Calculated properties

Formula & Case & Theory & Remark & Result \\
\hline
single Ti atom on freestanding monolayer h-BN with a tetravacancy (one B and its three nearest neighbours missing) & - & RPBE on r²SCAN+rVV10 geometries & the same calculation in r2SCAN+rVV10 missed its lab check & E$_{ads}$ at the most favorable site, referenced to the isolated atom, positive for binding 2.46 eV; lowest-energy-site energy with respect to an adatom on the pristine monolayer -2.09 eV \\
a-InGaZnO$_{4}$ model prepared by cooling at 270 K/ps & In atom (bonded to 6 O; 3.25 Å from the defect) at an O vacancy (charge 0; the missing O was bonded to 1 In and 2 Zn; nearest metals Zn at 1.4 Å, In at 1.7 Å, Zn at 1.8 Å, In at 3.2 Å and Zn at 3.5 Å) & LAK on r²SCAN geometries & such values missed their lab check, which had only other elements; a learned potential made the glass; the structure isn't a minimum in HSE06 & ¹¹⁵In C_Q 145 MHz \\
a shorted capacitor of tetragonal (P4mm) PbTiO3 (001) between RuO2-ended SrRuO3(001) electrodes & 17 cation planes thick, ending in PbO, cubic perovskite SrRuO3 strained to fit the film, abrupt single-domain model, with Ba in place of all the outermost cations at its top interface & RPBE on r²SCAN+rVV10 geometries & not checked against measurements; carriers spilled into the film in r2SCAN+rVV10, so barriers and fields reflect a pinned band edge, not the interface; sensitive to spin; a band edge is near the Fermi level in r2SCAN+rVV10, so carriers may spill into the film & shift in the average of the top and bottom electron barriers on switching the polarization from down to up -0.33 eV \\
β-Ga2O3 (C2/m) with Zr on 2.5% of the Ga sites (9.5×10²⁰ cm⁻³) & periodic array of neutral dopants, site beside 6 O, at the undoped r2SCAN lattice, no spin-orbit coupling & r2SCAN meta-GGA & not checked against measurements & centroid of the Zr d resonance in the conduction band with respect to the VBM 5.14 eV; lower edge of the resonant Zr d level in the CB with respect to the VBM 4.80 eV; energy above the valence band edge of the top of the Zr d level in the conduction band 5.42 eV; fractional occupation of the Zr d level in the conduction band 0.0 %; Zr weight (Zr d level in CB) 66 % \\
SiH$_{4}$ on GaN(0001) terminated by a 3:1 mix of NH$_{2}$ and NH$_{3}$ on the top Ga atoms & coverage 0.95 per nm², intact & r²SCAN+rVV10 & not checked against measurements; the slab has an unscreened polarization field & adsorption energy, defined as E(adsorbate/surface) − E(surface) − E(free adsorbate) -0.23 eV \\
a-SiO$_{2}$ slab with 4.1 surface OH per nm² & reaction BuPO3H2 → O2P(OH)Bu* + H* (by O-H scission, opening one of the surface's Si-O bonds; BuPO3H2 = butylphosphonic acid), 1.45 nm² cell, gas at 10 Pa & transition-state theory on ωB97M-V//r²SCAN+rVV10 & r2SCAN+rVV10 missed its lab check on sticking probabilities; an unconfirmed saddle; one patch of a glass that a learned potential made; the slab has a lower form; with estimated vibrations & log10(k/s⁻¹) from the adsorbed state at 250 °C 8.6 \\
Ruddlesden-Popper Sr2TiO4 with 2 La for Sr and 2 Sc for Ti in 4 formula units & lowest arrangement found, stress-free, space group Pc, the ideal Ruddlesden-Popper cell's axes a ≤ b & PBEsol on r²SCAN+rVV10 geometries & this method missed its lab check & optical dielectric constant along the a axis 4.74; ε$_{∞}$ (E ∥ b) 4.74; ε^∞_cc 4.66 \\
gadolinium-doped wurtzite GaN (33.3% of cation sites) & stress-free, one quasi-random Ga32Gd16N48 cell & r2SCAN meta-GGA & not checked against measurements & k_t² 7.2 % \\
H2O adsorbed on Si(110), with one H on each top Si atom & coverage 0.80 per nm², intact & HSE06-D3//r²SCAN+rVV10 & not checked against measurements & adsorption energy, defined as E(adsorbate/surface) − E(surface) − E(free adsorbate) -0.12 eV \\
C$_{3}$H$_{3}$NS in aqueous solution & singlet; ligand, in any protonation state: thiazole & ωB97M-V/SMD//B3LYP-D4 with no outer waters & - & highest occupied MO energy -9.382 eV; energy of the lowest unoccupied molecular orbital (which may be diffuse) 1.013 eV; solvation energy from a continuum solvent model -18.1 kJ/mol; electric dipole moment (μ) 2.37 D \\
atomic H adsorbed on Si-terminated CoSi2(111) precovered with 16.1 Si per nm² & 1.12 nm² cell & rev-vdW-DF2 & this method missed its lab check on clean surfaces & formation energy referenced to gas-phase H$_{2}$ -0.39 eV; change in adsorbate binding energy from the clean surface (positive = weakened, negative = strengthened) -0.03 eV \\
a-In-Zn-O (cation ratio In:Zn = 1:1) & O atom (neighbours Zn at 1.92 Å (which has 4 O), Zn at 2.02 Å (4 O), Zn at 2.07 Å (4 O), In at 2.16 Å (5 O)), defect-free, quenched sample 1, 1 eV broadening, energy scale calibrated to ZnO's measured peak & r²SCAN with a full core hole & not checked against measurements; a learned potential made the glass & O K-edge XANES peak height (absolute cross section, peak 1 of 2) 1.17 Mb; σ$_{peak}$ (O K-edge, 2nd of 2 peaks) 0.70 Mb \\
the gas-phase dissociative ionization e⁻ + POCl3 → POCl2⁺ + Cl + 2 e⁻ & - & CCSD(T)//ωB97X-D3(BJ) & not checked against measurements & thermochemical threshold at 0 K 12.51 eV \\
two-atom system of uncharged Te and Lu in free space & lowest electronic state found, relative to the separate atoms & scalar-relativistic LDA & not checked against measurements & interaction energy ΔE$_{int}$ at 1.5 Å 34.45 eV; interaction energy ΔE$_{int}$ at 1.6 Å 22.26 eV; interaction energy ΔE$_{int}$ at 1.8 Å 7.498 eV; interaction energy ΔE$_{int}$ at 2 Å 0.190 eV; interaction energy ΔE$_{int}$ at 2.2 Å -3.252 eV; interaction energy ΔE$_{int}$ at 2.4 Å -4.622 eV \\
CoCp2 adsorbed on Ru(0001), with a quarter layer of O in hcp hollows (2×2) & coverage 0.99 per nm², intact & rev-vdW-DF2 & - & shortest C(adsorbate)-Ru(surface) bond length 2.27 Å \\
the gas-phase dissociative ionization e⁻ + RhCp(CNMe) → Rh(CNMe)⁺ + Cp + 2 e⁻ & CNMe: methyl isocyanide & PBE0-D3(BJ)//ωB97X-D3(BJ) & not checked against measurements; a ground state's spin is unsure & thermochemical threshold at 0 K 9.44 eV \\